Simulation summary

According to r2SCAN on HSE06 geometries, a complex of a C monovacancy and Ti at the Si position in 4H-silicon carbide (4H polytype, charge -1, spin 1/2, on the hexagonal site of C and the quasi-cubic site of Si, about Cs symmetry, nucleus: Si with 4 C at 1.85 to 1.89 Å, 3.12 Å from the atom with the most spin, mean of 2 alike) (remark: the isotropic part lacks core polarization) has an A_iso(²⁹Si) of -11.2 MHz and an A_dip(²⁹Si) (A∥ = A_iso + 2A_dip) of 0.40 MHz.
According to DD-PBE0 on HSE06 geometries, Au on Si's site next to C on Si's site in diamond cubic Si (Fd-3m) (charge 0, spin 1/2, about Cs symmetry, nucleus: Si with 3 Si at 2.35 Å and 1 Au at 2.52 Å, with the most spin) (remark: the isotropic part lacks core polarization) has an A_iso(²⁹Si) of -157 MHz and an A_dip(²⁹Si) (A∥ = A_iso + 2A_dip) of -30.1 MHz.